First-principles data

When methoxytrimethylsilane adsorbed on methyl-functionalized amorphous SiO2 (model of SiOCH) with 2.8 Si-CH3/nm² and 1.4 OH/nm² (A = 1.45 nm² per cell) is calculated with transition-state theory on rev-vdW-DF2//r2SCAN+rVV10 (remark: not checked against measurements; one patch of a glass that a learned potential made; the slab may have a lower form), the Arrhenius activation energy of molecular desorption at 250 °C is 0.74 eV, the base-10 logarithm of the rate constant for desorption of the intact molecule in s⁻¹ at 150 °C is 9.3, the base-10 logarithm of the rate constant for desorption of the intact molecule in s⁻¹ at 250 °C is 11.0, the base-10 logarithm of the rate constant for desorption of the intact molecule in s⁻¹ at 350 °C is 12.2 and the base-10 logarithm of the rate constant for desorption of the intact molecule in s⁻¹ at 450 °C is 13.0. We ran scalar-relativistic r2SCAN on a neutral gas-phase Pb atom (energetically lowest solution found without spin restriction) (remark: lacks spin-orbit coupling, which matters here) and found that its net number of unpaired spins is 2. We ran PBEsol ΔSCF on r2SCAN+rVV10 geometries on a C atom (bonded to H and 2 C, and to 2 Ir of the surface; C-C 1.45 to 1.48 Å, C-surface Ir 2.14 to 2.34 Å) of intact adsorbed CoCp2 on clean (111) surface of iridium (θ = 0.98 nm⁻²) (remark: not checked against measurements; partly dissociated, with a bond stretched by over 18%) and found that its EB(C 1s) + Φ(adsorbate-free surface) − EB(C 1s of C bonded to 4 H in gas-phase CH4) is -0.31 eV. We ran PBEsol on r2SCAN geometries on one additional Cu atom in a densified amorphous SiO2 network (in the 0 charge state, mean over the most stable site of each cell) (remark: not checked against measurements; the glass is a bond-switching model) and found that its formation energy with μ_Cu = E(bulk Cu) is 3.43 eV and its incorporation energy relative to an isolated Cu atom is -0.65 eV. We ran B3LYP-D4/C-PCM on the second activated complex formed when an aqueous HF2⁻ ion cleaves the hafnium–oxygen bond of the HfO2 model compound Hf(OH)3-OHf(OH)3 (2 further explicit waters, etchant at 1 mol/L, a path on which the metal first binds the new group; at this point: H transfer) and found that its Hf(central)–O(leaving) bond length is 2.148 Å and its imaginary frequency magnitude is 226 1/cm. We ran transition-state theory on HSE06-D3(BJ)//r2SCAN+rVV10 with a ωB97M-V cluster correction on the reaction Br* + H* → HBr(g) (recombinative desorption) at two bonded surface atoms (Si-Br and Ge-H) on otherwise H-passivated Si(110) surface (A = 1.25 nm² per surface cell) (remark: r2SCAN+rVV10 missed its lab check on barriers; the products lie above the transition state) and found that its log10 of k in 1/s for the activated step at a temperature of 400 °C is -4.8, its log10 of k in 1/s for the activated step at a temperature of 600 °C is -0.5, its log10 of k in 1/s for the activated step at a temperature of 800 °C is 2.1 and its log10 of k in 1/s for the activated step at a temperature of 1000 °C is 3.9. When Mn-doped Σ3 (111)[1-10] symmetric tilt grain boundary of fcc Rh (0.75 nm² per solute atom) is calculated with r²SCAN (remark: this method missed its lab check), the solute segregation energy to the lowest-energy site from a substitutional site in bulk Rh (negative if bound) is -0.07 eV. We ran r2SCAN molecular dynamics on the recoil ejection of F from the surface of fluorinated α-Al2O3(0001), with 15.3 bridging F per nm² (individual trajectory of fluorine recoiling perpendicularly outward from the very top of the slab, initial kinetic energy 9.357 eV, 2 F–Al bonds to the surface, 0 K, 1.37 nm² cell) and found that its F restoring force (t = 63.84 fs) is 0.37 eV/Å. When atomic O adsorbed on Ru(0001) precovered with 1.3 dmbd per nm² (1.59 nm² cell, dmbd: 2,3-dimethylbutadiene) is calculated with rev-vdW-DF2 (remark: this method missed its lab check on clean surfaces), the formation energy w.r.t. H2O(g) + H2(g) is -0.69 eV. We ran LDA on GaN (wurtzite), Li content 4.17% and Zr content 8.33% of cation sites (relaxed lattice parameters and positions (zero stress), one Ga42Zr4Li2N48 SQS, no configurational averaging) (remark: not checked against measurements) and found that its lattice parameter a is 3.190 Å and its c-axis lattice parameter is 5.159 Å. When gaseous GaMe(dmae) (name: (2-dimethylaminoethoxo)(methyl)gallium) is calculated with ωB97X-D3(BJ), the r(Ga-C) (center to ligand) is 2.001 Å, the distance between Ga and O is 1.864 Å, the distance between Ga and N is 2.187 Å, the C–Ga–N angle is 105 degrees, the C–Ga–O angle is 112 degrees and the N–Ga–O angle is 86 degrees. We ran HISS on N on Ge's site next to a vacancy of Ge in diamond-cubic Ge (Fd-3m) (net spin 1 μB at charge 0 and 0 μB at charge -1) (remark: the spin is unsure; a lower electronic state was found; such values missed their lab check) and found that its vertical transition energy for radiative electron capture, initial charge state 0 is 0.41 eV, its E_opt (vertical), electron photoionization to the conduction band from charge -1 is 0.88 eV, its vertical transition energy for radiative hole capture, initial charge state -1 is 0.18 eV and its vertical optical transition energy for hole ionization at q = 0 is 0.65 eV. When a Zn atom (bonded to 4 O and 1 H; to 4 O without the defect; 1.72 Å from the defect) at an O vacancy holding two H (charge 0; as two H on metals; the missing O was bonded to 1 Ga and 3 Zn; nearest metals Zn at 1.7 Å, Zn at 1.9 Å, Zn at 2.5 Å, Ga at 3.1 Å and In at 3.4 Å) in non-crystalline InGaZnO4 is calculated with r²SCAN (remark: such values missed their lab check; a learned potential made the glass), the ⁶⁷Zn quadrupolar coupling constant C_Q is 21.9 MHz and the EFG asymmetry parameter η is 0.15. We ran rev-vdW-DF2 on an ordered monolayer of the carboxylic acid C13H23F3O2 (R-COOH → RCOO* + ½ H2, R = 12,12,12-trifluorododecyl) on (110) face of bare molybdenum (coverage 3.58 molecules nm⁻², 1 per surface cell) (remark: this kind of calculation missed its lab check; such tilts were far too large; a carboxylate has bent over, and binds through its carbon too) and found that its off-normal tilt of the molecular chains is 51 degrees. We ran GGA-PBEsol on tetragonal (P42/nmc) HfO2 (clamped to the polar phase's (101) plane at -2% biaxial strain, in its own lowest orientation) (remark: not checked against measurements) and found that its calculated electronic band gap is 4.54 eV. When H3O⁺-mediated hydrolysis of the Si–C bond of the SiC or SiCO model cluster Si(OH)2F-CH2SiH3 in water (reactants plus 3 explicit H2O, etchant conc. 1 M, direct non-adduct route) is calculated with ωB97M-V/C-PCM//B3LYP-D4 (remark: this method missed its lab check; probably too high, as the hydronium must stay beside the bond), the largest free energy barrier at 25 °C measured from the reactants or any preceding minimum is 169.7 kJ/mol and the common logarithm of the transition-state theory (TST) rate per bond per second in 1 molar etchant at 25 °C is -16.9. We ran HSE06 ΔSCF on r2SCAN+rVV10 geometries on a C atom (bonded to 3 H and N; one of 8 alike) of intact adsorbed Sn(NMe2)4 on amorphous Si3N4 slab terminated by NH2 (4.3 nm⁻²) and NH (4.3 nm⁻²) (θ = 0.86 nm⁻²) (remark: its lab check passed, but had no case like this; one small patch, and a learned potential made the glass; the surface is metastable, as it has a lower form; partly dissociated, with a bond stretched by over 18%; a bond of the surface opens) and found that its C 1s XPS peak position on a binding-energy scale zeroed at the adsorbate-free surface's vacuum level and calibrated with one measured line is 290.13 eV. When perovskite SrTiO3 ((001) film at +2% biaxial strain, space group Ima2, pseudocubic axes a ≤ b) is calculated with GGA-PBEsol (remark: not checked against measurements; omits the quantum motion that keeps real SrTiO3 non-polar), the mean Ti polar displacement ⟨ua⟩ is 0.122 Å, the average Ti polar off-centering along b is 0.122 Å and the polar displacement parallel to c averaged over titanium sites is 0.000 Å. When aqueous Si-C bond breaking with water as the reactant (SiF3-CH(SiH3)2 cluster for SiC or SiCO) (neat H₂O, associative path, 3 added explicit H₂O) is calculated with r2SCAN-D4/SMD//B3LYP-D4 (remark: this method missed its lab check), the largest free energy barrier at 25 °C measured from the reactants or any preceding minimum is 127.5 kJ/mol and the log10(k_Eyring/s⁻¹) per bond at 25 °C in pure water is -9.5. When the reaction O-H* + MoCp2H2 → O-MoH2(C5H5)* + CpH (with that O pulled off the surface; MoCp2H2 = bis(cyclopentadienyl)dihydridomolybdenum) on Cu2O(100) with 5.6 bridging OH/nm² (model of native copper oxide) (A = 1.43 nm² per cell) is calculated with r2SCAN+rVV10 (remark: this method missed its lab check on barriers), the activation barrier from the adsorbed state is 1.77 eV and the transition-state energy relative to the separated reactants is 0.69 eV. When the gas-phase dissociation InH(NMe2)2 → In(NMe2)2 + H is calculated with B2GP-PLYP-D3(BJ)//ωB97X-D3(BJ) (remark: not checked against measurements), the bond dissociation energy (BDE) at 0 K is 2.86 eV. We ran PBEsol at r2SCAN's lattice on a substitutional carbon impurity complexed with a carbon interstitial defect in Si (charge 0, D2d symmetry, local vibrational mode: the 3rd highest of 3) (remark: the ground state's spin is unsure) and found that its harmonic frequency calculated in the 64-atom host supercell with one k-point is 535 1/cm. When the gas-phase bond fission of CClBrI2 yielding CClI2 + Br is calculated with PBE0-D3(BJ)//ωB97X-D3(BJ) (remark: not checked against measurements), the bond dissociation energy (BDE) at 0 K is 2.10 eV. We ran r2SCAN+rVV10 with HSE06 band edges on Mo on As's site in monoclinic As2Se3 (P21/c) (on the 4e site with 3 Se neighbours at a mean 2.43 Å, in the growth that favours it most, with chemical potentials relative to the elements of -1.8 eV for Mo and 0 eV for As) (remark: a lower state may be missing; not checked against measurements) and found that its formation energy ΔEf with the Fermi level at the center of the bandgap is 2.63 eV. When the gas-phase dissociative ionization e⁻ + GeCl2(OH) → GeCl2 + OH⁺ + 2 e⁻ is calculated with B2GP-PLYP-D3(BJ)//ωB97X-D3(BJ) (remark: not checked against measurements), the thermochemical threshold at 0 K is 15.14 eV. We ran HSE on V_O + N near the interface of a-HfO2 on a-In3GaZn2O8 (depth in a-In3GaZn2O8 = 0.5 Å, relative to interface 1) (remark: one site in one model; the glass itself may hold the carrier; includes a wider rearrangement of the stack; this method missed its lab check) and found that its (+3/0) charge transition level above the a-In3GaZn2O8 VBM is 1.49 eV and its (0/-1) charge transition level above the a-In3GaZn2O8 VBM is 1.87 eV. When atomic hydrogen adsorbed on the (111) surface of Cu (Fm-3m) (unreconstructed vicinal (332) surface, close-packed B-type steps (triangular microfacet), terrace width 11.7 Å, one H atom per 7.6 Å of step length) is calculated with RPBE on rescaled PBEsol geometries (remark: not checked against measurements; sensitive to the k-mesh), the step-edge binding energy Eb (most favourable terrace site to most favourable step site, positive for attraction to the step) is 0.07 eV, the change in step line energy upon H segregation from the terrace to the step edge is -9 meV/Å, the log10 of the step-to-terrace site occupancy ratio (most stable site of each, dilute Boltzmann estimate at 25 °C) is 1.1, the log10 of the step-to-terrace site occupancy ratio (most stable site of each, dilute Boltzmann estimate at 200 °C) is 0.7 and the log10 of the step-to-terrace site occupancy ratio (most stable site of each, dilute Boltzmann estimate at 400 °C) is 0.5. When gaseous P(OMe) (name: methoxophosphorus) is calculated with ωB97M-V without VV10//ωB97X-D3(BJ), the permanent electric dipole moment is 1.77 D. When the sublimation Al2(C5H9O2)2(Et)4(s) → Al2(C5H9O2)2(Et)4(g) (C5H9O2 has SMILES [O-]CC1CCCO1) (crystal of discrete molecules packed in P21/c, 4 f.u. in the primitive cell) is calculated with PBE0-D4//rev-vdW-DF2 (remark: the same calculation in rev-vdW-DF2 missed its lab check on differences between like compounds), the sublimation energy at 0 K without ZPE is 128.1 kJ/mol, the latent heat of sublimation at 298 K, estimated by subtracting 2RT from the static energy is 123.2 kJ/mol and the D4 vdW part of the vibrationless sublimation energy is 131.1 kJ/mol. When a potassium substitutional on tin in rutile SnO2 (P4_2/mnm) is calculated with DD-RSH-CAM, the maximum stable charge state is 1 e and the lowest thermodynamically stable charge state is -3 e. When alpha-MoGe2 (DFT-r2SCAN optimised structure, b0 < a0 < c0) is calculated with r2SCAN + spin-orbit coupling, the resistivity–mean free path product for transport along a, constant-λ approximation is 112 ×10⁻¹⁶ Ω m², the resistivity–mean free path product for transport along b, constant-λ approximation is 92.5 ×10⁻¹⁶ Ω m², the product of bulk resistivity and electron mean free path for current along c, with constant mean free path is 104 ×10⁻¹⁶ Ω m² and the ρ×λ figure of merit (constant mean free path, from the isotropic average of the conductivity tensor) is 102 ×10⁻¹⁶ Ω m². When an ordered monolayer of the thiol C7H8S (R-SH → RS* + ½ H2, R = benzyl) on (110) face of bare tungsten is calculated with BEEF-vdW on rev-vdW-DF2 geometries (remark: not checked against measurements; a small difference, which magnifies errors), the reaction energy per additional molecule as coverage goes from 3.54 to 4.04 nm⁻² (negative if favourable) is -2.4 eV and the reaction energy per additional molecule as coverage goes from 4.04 to 4.72 nm⁻² (negative if favourable) is -1.7 eV.